Simulation summary

BaSb2F8 in C2/m, (100) surface, ending in F over Sb, from the bulk band edges / r2SCAN+rVV10 / electron affinity 2.88 eV